First-principles data

rev-vdW-DF2 run on SiI on Si-terminated hexagonal MoSi2(10-11) finished: minimum Si-Si bond length between adsorbate and surface = 2.44 Å, shortest adsorbate-to-substrate Si–Mo bond distance = 2.59 Å, adsorbate Si–I bond length = 2.48 Å
rev-vdW-DF2 run on SiCl2F adsorbed on Ni/Si-terminated NiSi(111) finished: minimum Si-Si bond length between adsorbate and surface = 2.35 Å, adsorbate F–Si bond length = 1.61 Å, longest intra-adsorbate Si-Cl bond length = 2.07 Å
rev-vdW-DF2 run on SiBr2N(CH3)2 adsorbed on Si-terminated ZrSi2(021) (axes c < a < b) finished: minimum Si-Si bond length between adsorbate and surface = 2.32 Å, shortest adsorbate-to-substrate Br–Zr bond distance = 3.12 Å, adsorbate C–N bond length = 1.46 Å, adsorbate N–Si bond length = 1.71 Å, longest intra-adsorbate Si-Br bond length = 2.30 Å
rev-vdW-DF2 run on SiH2 adsorbed on Si-terminated TiSi2(111) (Strukturbericht C54) finished: minimum Si-Si bond length between adsorbate and surface = 2.46 Å, shortest adsorbate-to-substrate Si–Ti bond distance = 2.59 Å, adsorbate Si–H bond length = 1.50 Å